Simulation summary

At the rev-vdW-DF2 level, Sn2C3 [#160] shows a formation energy of 1.18 eV per atom.